Computed values

H2O2(ads) → OOH(ads) + H(ads) on Mo(110) at an O precoverage of 10.7 nm⁻², 1.12 nm² cell
functional: r²SCAN+rVV10//rev-vdW-DF2
remark: not checked against measurements; an adsorbed state may be short-lived; the layer rearranges into a lower form than its reference; a bond is so stretched that an adsorbate may be little more than its pieces; a pose with a barely broken bond is lower; includes a transfer of charge that depends on the cell, and is probably overstated; the layer has a lower arrangement that the search missed
reaction energy (each species adsorbed separately): -1.16 eV

reaction Zr(CH3O)(MeCp)2(CH3)* + H* → Zr(CH3O)(MeCp)2* + CH4* on Al-terminated D023-ZrAl3(110)
functional: rev-vdW-DF2
remark: this method puts whole depositions too far uphill
reaction energy (each species adsorbed separately): -0.85 eV

dissociation of adsorbed Al(CH3CH(CH2)CH3) into adsorbed Al and adsorbed CH3CH(CH2)CH3 on the Al-terminated Ni2Al3(10-11) surface
functional: rev-vdW-DF2
remark: this method puts whole depositions too far uphill
reaction energy (each species adsorbed separately): -0.24 eV

CHCCH(ads) → CHCC(ads) + H(ads) on RuAl(110) with mixed Al/Ru termination
functional: r²SCAN+rVV10//rev-vdW-DF2
remark: not checked against measurements; the slab's lower magnetic state isn't used
reaction energy (each species adsorbed separately): -0.42 eV

*CO2 → *CO + *O on Rh(211) predosed with oxygen to 7.5 atoms nm⁻², 1.07 nm² cell
functional: r²SCAN+rVV10//rev-vdW-DF2
remark: not checked against measurements; the slab's lower magnetic state isn't used
reaction energy (each species adsorbed separately): 0.42 eV

formation of HCOO* and H* from HCOOH* on the Ir(211) slab with Cp preadsorbed at a surface density of 1.6 nm⁻², 1.82 nm² cell
functional: optB88-vdW//rev-vdW-DF2
remark: not checked against measurements
reaction energy (each species adsorbed separately): -1.19 eV

the reaction SiH3Cl* → SiH3* + Cl* on Si-terminated NbSi2(10-12) precovered with 3.9 N(CH3)2 per nm², 1.53 nm² cell
functional: optB88-vdW//rev-vdW-DF2
remark: not checked against measurements; an adsorbed state may be short-lived; the surface itself rearranges
reaction energy (each species adsorbed separately): -0.64 eV

dissociation of Si(CH3)3(OC(CH3)(CHC(CH3)(O)))* into acac* and Si(CH3)3* on the Co(0001) surface, acac: acetylacetonate
functional: r²SCAN+rVV10//rev-vdW-DF2
remark: not checked against measurements
reaction energy (each species adsorbed separately): -0.07 eV

the reaction CF2C(O)CC(CF)O* → CC(O)CC(CF2)O* + F* on Al/Cu-terminated η2-CuAl(001) (axes b < c < a)
functional: rev-vdW-DF2
remark: not checked against measurements
reaction energy (each species adsorbed separately): -2.36 eV

reaction AlH(acac)* → Al(acac)* + H* on Al/Cu-terminated θ-CuAl2(101), acac: acetylacetonate
functional: rev-vdW-DF2
remark: this method puts whole depositions too far uphill
reaction energy (each species adsorbed separately): 0.38 eV

Si(001)-(2×1):H surface with SB steps of the nonrebonded type, bare only at the reaction site, reaction Ga(CH3)3(g) → Ga(CH3)2* + CH3* (dissociative adsorption) at two neighbouring atoms of a step's edge (bare Si and bare Si), 4.73 nm² cell
functional: HSE06-D3(BJ)//r²SCAN+rVV10
remark: not checked against measurements
reaction energy (from the separated reactants to the product): -3.06 eV

amorphous SiO2 with 4.1 OH per nm², reaction O-H* + O-Al(acac)2* → (O)2Al(acac)* + Hacac (later ligand exchange; following O-H* + Al(acac)3 → O-Al(acac)2* + Hacac; the grafted Al is bonded to one O of the surface), 1.45 nm² cell
functional: rev-vdW-DF2//r²SCAN+rVV10
remark: not checked against measurements; one patch of a glass that a learned potential made
reaction energy (to the separated products, at the best site found): 1.57 eV

clean (100) surface of TaC, etch step XeF2(g) → 2 F (each on 1 Ta) + Xe (on 1 Ta) (XeF2 breaking its Xe-F bond), 1.29 nm² cell
functional: RPBE//r²SCAN+rVV10
remark: not checked against measurements
reaction energy (from the separated reactants to the product): -6.66 eV

reaction Ti(CH3CH(CH2)CH3)CpCl2* → TiCpCl2* + CH3CH(CH2)CH3* on Al-terminated γ-TiAl(110)
functional: r²SCAN+rVV10//rev-vdW-DF2
remark: this method puts whole depositions too far uphill; the energy of spin polarization is rev-vdW-DF2's; the slab's lower magnetic state isn't used
reaction energy (each species adsorbed separately): -0.61 eV

clean GaAs (111)B substrate with the (2×2) surface structure, reaction Sb(CH3)3(g) → Sb(CH3)2* + CH3* (dissociative adsorption) at two atoms of one trimer (bare As and bare As), 1.66 nm² cell
functional: r²SCAN+rVV10
remark: not checked against measurements; other bonds change too
reaction energy (from the separated reactants to the product): 0.45 eV

CH3I* → CH3* + I* on the Si-terminated Mo5Si3(110) surface
functional: RPBE//rev-vdW-DF2
remark: not checked against measurements
reaction energy (each species adsorbed separately): -1.46 eV